First-principles data

Calculations on HfCl4 adsorbed on a full inhibitor layer of methanesulfonic acid (bound by MeSO3H → CH3SO3* + ½ H2; 5.4 per nm²) on clean (111) surface of copper (1.48 nm² cell) with rev-vdW-DF2//r2SCAN+rVV10 (remark: not checked against measurements; the reference layer relaxed to a lower form) yield a molecular adsorption energy (negative if bound) of -0.91 eV.

With scalar-relativistic PBE0, we obtain for the sodium–titanium neutral-atom pair in isolation (lowest electronic state found, relative to the separate atoms) (remark: not checked against measurements) an interaction energy (0.125 Å apart) of 11897.7 eV, an interaction energy (0.15 Å apart) of 8653.9 eV, an interaction energy (0.2 Å apart) of 4961.8 eV, an interaction energy (0.25 Å apart) of 3101.1 eV, an interaction energy (0.3 Å apart) of 2088.1 eV and an interaction energy (0.35 Å apart) of 1488.2 eV.

With transition-state theory on rev-vdW-DF2//r2SCAN+rVV10, we obtain for the reaction N-H* + HfCl4 → N-HfCl3* + HCl on β-Si3N4(0001) surface terminated with 6.0 Si-H and 6.0 NH groups per nm² (1.50 nm² cell, gas at 10 Pa) (remark: this method missed its lab check on sticking probabilities; a lower path may exist; with estimated vibrations) a log10 of the rate constant of the reaction from the adsorbed state in s⁻¹ (250 °C) of -9.2.

With rev-vdW-DF2//r2SCAN+rVV10, we obtain for the reaction RuO4 → RuO3* + O* at a full inhibitor layer of pivalic acid (bound by tBuCOOH → C5H9O2* + ½ H2; 3.8 per nm²) on clean (0001) surface of ruthenium (1.57 nm² cell) (remark: not checked against measurements; the inhibitors move aside, over an unknown barrier) a reaction energy (from the separated reactants to the adsorbed products) of -4.88 eV.

Calculations on the gas-phase dissociative electron attachment e⁻ + SnH3Et → SnH2Et⁻ + H with B2GP-PLYP-D3(BJ)//ωB97X-D3(BJ) (remark: not checked against measurements) yield a thermochemical threshold energy at 0 K of 1.43 eV.

With HSE06-D3//r2SCAN+rVV10, we obtain for SiCl4 adsorbed on bare bixbyite Y2O3(111) (coverage 0.52 per nm², intact) (remark: not checked against measurements; at best metastable, as a reacted form is lower in r2SCAN+rVV10) an adsorption energy (negative if bound) of -0.96 eV.

With transition-state theory on ωB97M-V//r2SCAN+rVV10, we obtain for the reaction C5H7O2* + H* → Hacac at a full inhibitor layer of acetylacetone (enol) (bound by Hacac + OH* → C5H7O2* + H2O; 3.6 per nm²) on a-Al2O3 with a surface OH coverage of 7.2 per nm² (1.11 nm² cell) (remark: r2SCAN+rVV10 missed its lab check on layers' densities and losses; one patch of a glass that a learned potential made; the loss may only thin the layer; the slab has a lower form) a log10 of the net rate per site in s⁻¹, ignoring competing reactions (150 °C) of 0.4, a log10 of the net rate per site in s⁻¹, ignoring competing reactions (250 °C) of 2.9, a log10 of the net rate per site in s⁻¹, ignoring competing reactions (350 °C) of 4.5 and a log10 of the net rate per site in s⁻¹, ignoring competing reactions (450 °C) of 5.8.

With ωB97X-D3(BJ), we obtain for gaseous As(OMe)2 (name: dimethoxoarsenic) a Hirshfeld charge on the As atom of 0.32 e, a Hirshfeld charge on each methoxo ligand of -0.16 e, a Hirshfeld spin population on the As atom of 0.81 and a Hirshfeld spin population on each methoxo ligand of 0.1.

Calculations on an O atom (bonded to 3 Ga at 1.88 to 1.97 Å) in gallium zinc oxide (amorphous, 5 Ga per 1 Zn) (defect-free, quenched sample 1) with HSE06 on r2SCAN geometries (remark: such values missed their lab check; a learned potential made the glass) yield a quadrupole coupling C_Q of ¹⁷O of 5.05 MHz.

With ωB97M-V/SMD//B3LYP-D4, we obtain for the aqueous cleavage of the Ge-Ge bond of Ge(GeH3)(OH)2-GeH3 (a cluster model of germanium) by HF with HCl (3 further explicit waters, etchant at 1 mol/L, its parts already together, associative path) (remark: this method missed its lab check; ωB97M-V's barriers for Ge and SiGe are far above those from measured etch rates) a gas-phase electronic part of the Gibbs energy barrier at 25 °C of 160.9 kJ/mol, a continuum solvation part of the Gibbs energy barrier at 25 °C of -29.4 kJ/mol, a zero-point part of the Gibbs energy barrier at 25 °C of 1.2 kJ/mol, a thermal enthalpy part of the Gibbs energy barrier at 25 °C of -7.8 kJ/mol and an entropic (-TΔS) part of the Gibbs energy barrier at 25 °C of 14.5 kJ/mol.

With transition-state theory on optB88-vdW//r2SCAN+rVV10, we obtain for the reaction [C4H7O2]* + HfCp(NMe2)3 → NMe2* + [C4H7O2]Hf(C5H5)(NMe2)2* (HfCp(NMe2)3 = (cyclopentadienyl)tris(dimethylamido)hafnium) at a full inhibitor layer of butanoic acid (bound by nPrCOOH + OH* → C4H7O2* + H2O; 5.0 per nm²) on a-HfO2 with a surface OH coverage of 6.7 per nm² (1.19 nm² cell, gas at 10 Pa) (remark: not checked against measurements; from a constrained structure, not a true saddle; one patch of a glass that a learned potential made; with estimated vibrations) a Arrhenius activation energy of the reaction from the adsorbed state (250 °C) of 4.18 eV, a log10 of the rate constant of the reaction from the adsorbed state in s⁻¹ (250 °C) of -32.2 and a log10 of the reaction probability per collision (250 °C) of -42.2.

With PBE0-D3(BJ), we obtain for gaseous PMe2(iBu) a dipole moment of 1.22 D, a HOMO energy of -6.26 eV, a computed HOMO-LUMO gap of 6.09 eV, a zero-point energy of 519.3 kJ/mol, a standard entropy at 298 K of 413 J/(mol K) and a harmonic wavenumber of the strongest infrared band of 3036 cm-1.